Calculated properties

Q: What does rVV10 give for CdNiCl₄ (C2/m, monoclinic)?
A: The average layer-to-layer distance is 5.651 angstrom.

Task: estimate the PBE+D3(BJ) result for HfNbSe₄ (P2/m, monoclinic).
Answer: average layer-to-layer distance 6.049 angstrom

Q: What does PBE+D3(BJ) give for NbW₂S₆ (Cm, monoclinic)?
A: The average layer-to-layer distance is 5.894 angstrom.

Task: estimate the PBE+D3(BJ) result for As₂Se₃ (C2/m, monoclinic).
Answer: average layer-to-layer distance 6.585 angstrom

Task: estimate the rev-vdW-DF2 result for CrNbS₂Se₂ (P2/m, monoclinic).
Answer: average layer-to-layer distance 5.957 angstrom

Task: estimate the PBE+D3(BJ) result for a free-standing 2D crystal of BeCl₂ (P-3m1, trigonal) (3 layers thick) (remark: doubtful).
Answer: average layer-to-layer distance 5.757 angstrom

Q: What does PBE+D3(BJ) give for ZrSe3 (P21/m)?
A: The average layer-to-layer distance is 9.247 angstrom.

Task: estimate the PBE+D3(BJ) result for Hf₄TiS₁₀ (C2/m, monoclinic).
Answer: average layer-to-layer distance 5.712 angstrom

Task: estimate the rev-vdW-DF2 result for PbNiI₄ (C2/m, monoclinic).
Answer: average layer-to-layer distance 6.555 angstrom

Task: estimate the rev-vdW-DF2 result for PbSnO2 (P21/m).
Answer: average layer-to-layer distance 4.986 angstrom

Task: estimate the PBE+D3(BJ) result for MgCuClBr3 (Cm).
Answer: average layer-to-layer distance 6.077 angstrom

Q: What does rev-vdW-DF2 give for WMoSeTe₃ (Pm, monoclinic)?
A: The average layer-to-layer distance is 6.972 angstrom.

Task: estimate the r2SCAN+D3(BJ) result for SnGeSSe₃ (Pm, monoclinic).
Answer: average layer-to-layer distance 6.089 angstrom

Q: What does r2SCAN+D3(BJ) give for TiSn3S7Se (Cm)?
A: The average layer-to-layer distance is 5.940 angstrom.

Task: estimate the PBE+D3(BJ) result for YTaSe₆ (Pm, monoclinic).
Answer: average layer-to-layer distance 9.549 angstrom

Q: What does PBE+D3(BJ) give for MoSeTe (Cm)?
A: The average layer-to-layer distance is 6.642 angstrom.

Q: What does PBE+D3(BJ) give for CrNbS₄ (Cm, monoclinic)?
A: The average layer-to-layer distance is 5.778 angstrom.

Task: estimate the PBE+D3(BJ) result for TiSnSe₄ (C2/m, monoclinic).
Answer: average layer-to-layer distance 5.789 angstrom

Q: What does PBE+D3(BJ) give for AlVSe2S2 (Pm)?
A: The average layer-to-layer distance is 5.752 angstrom.

Q: What does rev-vdW-DF2 give for MnZnBr₄ (P2/m, monoclinic)?
A: The average layer-to-layer distance is 6.201 angstrom.

Task: estimate the PBE+D3(BJ) result for HfZrSe₂Te₂ (C2/m, monoclinic).
Answer: average layer-to-layer distance 6.435 angstrom

Task: estimate the PBE+D3(BJ) result for Bi₄S₃Te₃ (C2/m, monoclinic).
Answer: average layer-to-layer distance 10.12 angstrom

Q: What does PBE+D3(BJ) give for BiSbTe₃ (P2₁/m, monoclinic)?
A: The average layer-to-layer distance is 9.995 angstrom.

Q: What does PBE+D3(BJ) give for Mo₂SSe₃ (P2₁/m, monoclinic)?
A: The average layer-to-layer distance is 6.301 angstrom.

Task: estimate the r2SCAN+D3(BJ) result for HfTaS₂Te₂ (P2/m, monoclinic).
Answer: average layer-to-layer distance 6.517 angstrom

Q: What does PBE+D3(BJ) give for HfSnSe4 (C2/m)?
A: The average layer-to-layer distance is 6.014 angstrom.

Task: estimate the r2SCAN+D3(BJ) result for Sn4Se5S3 (Cm).
Answer: average layer-to-layer distance 6.148 angstrom

Q: What does PBE+D3(BJ) give for MoReS₂Se₂ (Cm, monoclinic)?
A: The average layer-to-layer distance is 6.241 angstrom.

Task: estimate the PBE+D3(BJ) result for NbW2S4Se2 (Cm).
Answer: average layer-to-layer distance 6.015 angstrom

Task: estimate the PBE+D3(BJ) result for HfSn₃Se₈ (P2/m, monoclinic).
Answer: average layer-to-layer distance 6.030 angstrom

Q: What does r2SCAN+D3(BJ) give for HfTiSe₂Te₂ (Pm, monoclinic)?
A: The average layer-to-layer distance is 6.445 angstrom.

Task: estimate the PBE+D3(BJ) result for Bi₃Sb₃Se₄Te₅ (Cm, monoclinic).
Answer: average layer-to-layer distance 9.836 angstrom